[DFT-LDA] MoSSe (Cm), isolated sheet, 2 layers thick (remark: doubtful): electron affinity = 4.44 eV